Calculated properties

Al3Sc(111)/Ti(0001) coincidence interface containing interstitial carbon, Γ = 1/0.87 atoms/nm², 1:4 interface supercell, twisted by 0°, Ti lattice strained -1.6% and -1.6% | r²SCAN (remark: not checked against measurements; an idealized interface, with no sites tried inside the Ti; a lower, rearranged form isn't counted; the conductor would break within itself first) | E_seg,FS (interstitial site in bulk Al3Sc, solute on the Al3Sc fracture surface, negative if favourable): -0.63 eV
Al3Sc(111)/Ru(0001) coincidence interface containing interstitial fluorine, Γ = 1/0.87 atoms/nm², 3:13 interface supercell, twisted by 16.1°, Ru lattice strained 2.7% and 2.7% | r²SCAN (remark: not checked against measurements; an idealized interface, with no sites tried inside the Ru; the conductor would break within itself first) | E_seg,FS (interstitial site in bulk Al3Sc, solute on the Al3Sc fracture surface, negative if favourable): -2.56 eV
interstitial H at the coincidence interface of Al3Sc(111) with Si-terminated 3C-SiC(111), A = 1.16 nm² per solute, coincidence lattice of 4:13 surface meshes, azimuthal rotation 13.9°, SiC strained by 4.1% and 4.1% | r²SCAN (remark: not checked against measurements; an idealized interface, with no sites tried inside the SiC; the conductor would break within itself first) | E_seg,FS (interstitial site in bulk Al3Sc, solute on the Al3Sc fracture surface, negative if favourable): -1.23 eV
interstitial N at the coincidence interface of Al3Sc(111) with N-terminated TiN(111), A = 0.87 nm² per solute, coincidence lattice of 1:4 surface meshes, azimuthal rotation 0°, TiN strained by -3.4% and -3.4% | r²SCAN (remark: not checked against measurements; an idealized interface, with no sites tried inside the TiN; the conductor would break within itself first) | interstitial-solute segregation energy to the TiN fracture surface from bulk Al3Sc (negative for favorable segregation): 0.89 eV
interstitial B segregated to the Al3Sc(111)/WC-structured TaN(0001) interface with Ta termination of the TaN, A = 0.87 nm² per solute, coincidence lattice of 1:4 surface meshes, azimuthal rotation 0°, TaN strained by -1.6% and -1.6% | r²SCAN (remark: not checked against measurements; an idealized interface, with no sites tried inside the TaN; the host has moments that may be an artifact; the conductor would break within itself first) | interstitial-solute segregation energy to the TaN fracture surface from bulk Al3Sc (negative for favorable segregation): -1.46 eV
interstitial H at the coincidence interface of Al3Sc(111) with two sheets of graphene, one solute per 0.87 nm² of interface, 3:16 surface-cell match, rotation angle 30°, graphene under 1.8% and 1.8% in-plane strain | r²SCAN+rVV10 (remark: not checked against measurements; an idealized interface, with no sites tried inside the graphene) | E_seg,FS (interstitial site in bulk Al3Sc, solute on the Al3Sc fracture surface, negative if favourable): -1.20 eV